[DFT-r2SCAN] amorphous InGaZnO_x (In/Ga/Zn molar ratio 1/3/6), 13 O atoms (those within 4 Å of the defect) at an O vacancy holding one H (charge +1; as H on metal; the missing O was bonded to 4 Zn; nearest metals Zn at 2.0 Å, Zn at 2.0 Å, Zn at 2.9 Å, Zn at 2.9 Å and Zn at 3.3 Å) (remark: not checked against measurements; a learned potential made the glass; without the cell's charged background, about 0.2 eV higher per unit of positive charge): mean O 1s ΔBE (initial state, same atoms, defective minus defect-free) = 0.07 eV
[DFT-r2SCAN] amorphous oxide of In and Ga in the atomic ratio 3:1, 16 O atoms (those within 4 Å of the defect) at an O vacancy holding one H (charge -1; as H on metal; the missing O was bonded to 4 In; nearest metals In at 1.7 Å, In at 2.3 Å, In at 2.4 Å, In at 2.7 Å and In at 3.2 Å) (remark: not checked against measurements; a learned potential made the glass; it may ionize in a larger cell; metals trap two of the electrons, and in HSE06 such forms are almost never as stable as charge +1; without the cell's charged background, about 0.2 eV higher per unit of positive charge): mean O 1s ΔBE (initial state, same atoms, defective minus defect-free) = -0.09 eV